crystal; symmetry; functional; result
Mg5P2Te2; P-4m2; r2SCAN+rVV10; formation enthalpy -0.84 eV/atom
trigonal Sn₅Te₄; P3̄1m; r2SCAN+rVV10; "crystallographic density D_x 6.61 g/cm3; energy relative to competing phases 41 meV atom⁻¹; cohesive energy per atom 3.25 eV/atom; DOS at the Fermi level 0.44 per eV per atom"
hexagonal Mo₂N₃Sc; P6₃/mmc; DFT-r2SCAN; magnetization M 0.00 μB/atom
monoclinic Ag₂AsSi; C2/m; a learned potential, on a structure that the potential relaxed and DFT didn't; "volume of the MLFF-optimized structure without DFT optimization 18.49 Å^3/atom; MLFF formation energy E_form of the MLFF-optimised structure without DFT re-optimisation 0.126 eV/atom; energy relative to competing phases from a machine-learning potential, on a geometry optimized with the potential but not with DFT 175 meV atom⁻¹"